Calculated properties

With PBEsol, we obtain for La3InSn3 (P-1) a density of states within about 0.4 eV of the Fermi level of 0.714 states/eV per atom.
Calculations on Sr2BiSbO6 (R3) with PBEsol yield an elastic constant C44 of 47.10 GPa, a highest zone-centre vibration of the computed cell of 645.5 cm⁻¹, a Poisson's ratio (Hill average) of 0.324, a longitudinal speed of sound in a polycrystal of 4.924 km/s, a transverse speed of sound in a polycrystal of 2.515 km/s and an elastic Debye temperature of 336.4 K.
With r2SCAN, we obtain for the (100) facet of MgIrP (Pnma) (6.4 Å slab) a surface energy of 1.23 J/m².
With HSE06, we obtain for Sn substituting for Sb (6-fold site) in a sheet of Bi2Sb2S3Se3 (1 in 12) (remark: doubtful) an ionization potential of 5.17 eV.
With mBEEF, we obtain for TaCrAlC (P63mc) (remark: doubtful: it includes the strain energy of another functional's geometry) a formation energy of -0.21 eV per atom.
Calculations on Hf replacing La in La2Cu2O5 (P42/m) (substituted fraction x = 1/8) with r²SCAN+SOC (remark: doubtful: it includes the strain energy of another functional's geometry) yield a substitution energy of 0.01 eV.
With PET-OMat-S+D3(BJ) (machine-learned potential), we obtain for SbAsSSe2 (Cm) a volume of 23.8 Å³ per atom.
Calculations on a neutral P-on-Ga antisite defect (next to 4 P) in ordered Ga0.75Al0.25P0.75Sb0.25 (R3m) (32 atoms/cell) with BLYP yield a theoretical gap between filled and empty levels of 0.000 eV.
With HISS+SOC, we obtain for GaAl3N3Sb (P3m1) a density of states within about 0.2 eV of the Fermi level of 0.086 states/eV per atom.
With CAM-B3LYP, we obtain for MoPt2Se4STe (P1) (remark: doubtful) a theoretical band gap of 2.65 eV.
With AM05, we obtain for ordered Sr2Sn0.5Si0.5O4 (F222) a volume of 16.5 Å³ per atom.
With r²SCAN+D4, we obtain for the (11-20) facet of AcGaF6 (R-3m) (3.6 Å slab) an ionization potential of 9.26 eV.
Calculations on NbW6CN6 (P3m1) with optB86b-vdW yield a density of states within about 0.4 eV of the Fermi level of 0.432 states/eV per atom.
Calculations on Hf2TiCrC4 (C2/m) with PBEsol (remark: without LO-TO splitting) yield a highest zone-center phonon frequency of 704 cm⁻¹.
With r2SCAN, we obtain for the (100) facet of Zr6MoRh (I4/mmm) (7.0 Å slab) a work function of 3.95 eV.
With BLYP, we obtain for the (101) facet of RhAuIn4 (P4/mmm) (7.4 Å slab) a work function of 3.57 eV.
Calculations on ordered Hf0.75Ti0.25P (P3m1) with SevenNet-0 (machine-learned potential) (remark: without LO-TO splitting) yield a highest zone-center phonon frequency of 325 cm⁻¹.
Calculations on the (010) facet of LaCo2Zn5 (Immm) (10.8 Å slab) with r2SCAN yield a work function of 4.04 eV.
With HSE06+D3(BJ), we obtain for Na replacing Sr in SrBi2O4 (C2/m) (substituted fraction x = 1/4) (remark: doubtful: it includes the strain energy of another functional's geometry) a substitution energy of 5.48 eV.
Calculations on HfPd5Cu2 (I4/mmm) with PBEsol yield a formation energy of -0.51 eV per atom.
With r2SCAN, we obtain for the (0001) facet of Ru4Rh3 (P63/m) (8.5 Å slab) a work function of 5.11 eV.
With PBEsol, we obtain for the (010) facet of InAl2B2As5 (Cm) (5.6 Å slab) an electron affinity of 4.97 eV.
Calculations on Zr substituting for Ti in TiAlN (I-4m2) (1 in 10) with PBEsol yield a substitution energy of 0.19 eV.
Calculations on the (100) facet of TaB2 (I41/amd) (6.4 Å slab) with r²SCAN+rVV10 yield a surface energy of 2.82 J/m².